rev-vdW-DF2//r²SCAN+rVV10 gives the reaction Mo(PhEt)2 → C16H19Mo* + H* (by C-H scission, on the surface's metal atoms; Mo(PhEt)2 = bis(ethylbenzene)molybdenum) at a full inhibitor layer of acetylacetone (enol) (bound by Hacac → C5H7O2* + ½ H2; 3.4 per nm²), less one molecule per cell, on bare (100) face of TiN (1.78 nm² cell) (remark: not checked against measurements; a product has no bond to the surface, and might desorb; its electronic state is in doubt) an adsorbed-product state energy with respect to the isolated reactants of 1.04 eV.
RPBE//rev-vdW-DF2 predicts that CCC(C)O* → CCO* + C2* on Ru(10-11) (remark: not checked against measurements) has a reaction energy at infinite separation of the adsorbed species of -0.47 eV.
optB88-vdW//r²SCAN+rVV10 predicts that the reaction C5H13O2Si* + H2 → C5H14O2Si + H* at a full inhibitor layer of trimethoxy(propyl)silane (bound by Si(nPr)(OMe)3 → SiC5H13O2* + CH2O* + ½ H2; 2.0 per nm²) on bare tungsten(110) (1.48 nm² cell) (remark: r2SCAN+rVV10 missed its lab check on layers' densities and losses; the reference surface relaxed to a lower form) has an adsorbed-product state energy with respect to the isolated reactants of -0.02 eV, a reaction energy including product desorption, relative to the separated reactants of 1.37 eV and a product desorption energy of 1.39 eV.
optB88-vdW//r²SCAN+rVV10 gives the reaction [C5H13O2Si]* + Ru(tmm)(CO)3 → [C5H13O2Si]Ru(tmm)(CO)2* + CO (Ru(tmm)(CO)3 = tricarbonyl(trimethylenemethane)ruthenium) at a full inhibitor layer of trimethoxy(propyl)silane (bound by Si(nPr)(OMe)3 + H* → SiC5H13O2* + CH4O; 2.8 per nm²) on a-SiO<sub>2</sub> (4.1 OH/nm²) (1.45 nm² cell) (remark: not checked against measurements; one patch of a glass that a learned potential made; the separated products may be too high; the slab has a lower form) a reaction energy including product desorption, relative to the separated reactants of 1.12 eV.
optB88-vdW//rev-vdW-DF2 gives the reaction Ir(MeCp)(cod)* → Ir(cyclo[C(CH2)CHCHCHCH])(cod)* + H* on Ir(211) (cod: 1,5-cyclooctadiene) (remark: this method puts whole depositions too far uphill) a reaction energy at infinite separation of the adsorbed species of -0.88 eV.
optB88-vdW//r²SCAN+rVV10 gives the reaction MoCl5 → MoCl4* + Cl* at a full inhibitor layer of pyrrole (bound by pyrrole → C4H4N* + ½ H2; 4.6 per nm²) on bare molybdenum(110) (1.54 nm² cell) (remark: not checked against measurements; the inhibitors move aside, over an unknown barrier) an adsorbed-product state energy with respect to the isolated reactants of -1.93 eV.
HSE06-D3(BJ)//r²SCAN+rVV10 gives the reaction OH* + PhSH → SPh* + H2O (PhSH = benzenethiol) on a-HfO<sub>2</sub> (6.7 OH/nm²) (1.19 nm² cell) (remark: not checked against measurements; one patch of a glass that a learned potential made) an adsorbed-product state energy with respect to the isolated reactants of -1.26 eV, a reaction energy including product desorption, relative to the separated reactants of 0.48 eV, an E(separated products) − E(separated reactants), with the surface annealed of 0.23 eV and a product desorption energy of 1.74 eV.
HSE06-D3(BJ)//r²SCAN+rVV10 gives the reaction Ge-H* + PCl3 → Ge-Cl* + PHCl2 on Si<sub>0.5</sub>Ge<sub>0.5</sub>(100)(2×1) at 1 ML H coverage (one H on each dimer atom) (1.22 nm² cell) (remark: not checked against measurements; one random arrangement of the alloy) an adsorbed-product state energy with respect to the isolated reactants of -0.89 eV, a reaction energy including product desorption, relative to the separated reactants of -0.50 eV and a product desorption energy of 0.38 eV.